Computed values

Q: What does ωB97X-D3(BJ) give for gaseous Sc(MeCp)2I?
A: The electric dipole magnitude is 4.06 D.

Task: estimate the ωB97X-D3(BJ) result for gaseous MoO(CH3)3Cl.
Answer: electric dipole magnitude 1.30 D

Q: What does ωB97X-D3(BJ) give for gaseous Ga(CH3CH2O)(C2H5)2?
A: The electric dipole magnitude is 1.60 D.

Task: estimate the ωB97X-D3(BJ) result for gaseous Ir(SiH3)2(hfac)(CO) (hfac: hexafluoroacetylacetonate).
Answer: electric dipole magnitude 0.74 D

Task: estimate the ωB97X-D3(BJ) result for gaseous ZrCl3F.
Answer: electric dipole magnitude 0.04 D

Task: estimate the rev-vdW-DF2 result for gaseous Sr(C13H25N2)2 (C13H25N2 has SMILES CC(=CC(C)=NC(C)(C)C)[N-]C(C)(C)C) (derived from the crystal (space group P21/c, 4 formula units per primitive cell)).
Answer: magnitude of the molecular dipole 0.56 D, average Sr-N bond distance 2.486 Å and average Sr-C bond distance 3.013 Å

Task: estimate the ωB97X-D3(BJ) result for gaseous quartet IrH3F3 (remark: a species has a lower, rearranged form; a species is a high-lying quartet, not what would really form).
Answer: electric dipole magnitude 2.81 D

Q: What does ωB97X-D3(BJ) give for gaseous Ru(C2H5)(cod)I(CO)2 (cod: 1,5-cyclooctadiene)?
A: The electric dipole magnitude is 6.40 D.

Task: estimate the ωB97X-D3(BJ) result for gaseous Zn((CH3)3CNH)(C2H5).
Answer: electric dipole magnitude 0.20 D

Task: estimate the ωB97X-D3(BJ) result for gaseous Sc(OH)3 (remark: a structure keeps a stray imaginary mode).
Answer: electric dipole magnitude 0.06 D

Q: What does ωB97X-D3(BJ) give for gaseous CH3GeH2Si(CH3)2CH3?
A: The electric dipole magnitude is 1.19 D.

Task: estimate the PBE0-D3(BJ) result for gaseous CH2CCHNCH2.
Answer: static dipole moment 1.33 D, ε_HOMO -7.16 eV, computed ε_LUMO − ε_HOMO 6.00 eV, zero-point energy (ZPE) 203.4 kJ/mol and S°(298 K) 303 J/(mol K)

Task: estimate the rev-vdW-DF2 result for gaseous Zn(tmeda)(C4H9)2 (C4H9 has SMILES C[CH-]CC) (derived from the crystal (space group C2/c, 2 formula units per primitive cell)).
Answer: magnitude of the molecular dipole 5.22 D, average Zn-C bond distance 2.015 Å and average Zn-N bond distance 2.476 Å

Q: What does rev-vdW-DF2 give for gaseous Lu(C9H15O2)3(phen) (C9H15O2 has SMILES CC(C)C(=O)C=C([O-])C(C)C) (from the crystal structure (P21/c, Z = 4, primitive cell), Dy-analogue packing assumed (hypothetical))?
A: The magnitude of the molecular dipole is 6.17 D, the average Lu-O bond distance is 2.252 Å and the average Lu-N bond distance is 2.518 Å.

Task: estimate the ωB97X-D3(BJ) result for gaseous Cu(SiCl3)(dmap) (dmap: 1-dimethylamino-2-propoxide).
Answer: electric dipole magnitude 6.41 D

Task: estimate the ωB97X-D3(BJ) result for gaseous TaBr3F2.
Answer: electric dipole magnitude 0.01 D